{"compound": "rhombohedral AgAsSe2", "space_group": "R-3m", "system": "under 1.5 GPa pressure", "method": "DFT (PBE)", "DOS near E_F (about ±0.2 eV) [states/eV per atom]": 0.112}
{"compound": "Co2NiCu2", "space_group": "R3m", "system": "-1.5% biaxial strain in the (0001) plane", "method": "DFT (PBEsol)", "DOS near E_F (about ±0.2 eV) [states/eV per atom]": 0.743, "spin polarisation in the vicinity of the Fermi level [%]": -53.03, "max. atomic spin moment m_s [μ_B]": 1.591, "E_strain [meV atom⁻¹]": 7.214, "average in-plane normal stress (+ tensile, − compressive) [GPa]": -7.377}
{"compound": "tetragonal ordered W0.5Mo0.5O3", "space_group": "P4/mmm", "system": "under 5 GPa pressure", "method": "DFT (LDA)", "remark": "doubtful", "DOS near E_F (about ±0.2 eV) [states/eV per atom]": 0.088}
{"compound": "tetragonal Ga3SbS4", "space_group": "I4/mmm", "system": "(001)-plane biaxial strain: -3%", "method": "RPBE", "remark": "doubtful", "DOS near E_F (about ±0.2 eV) [states/eV per atom]": 0.427}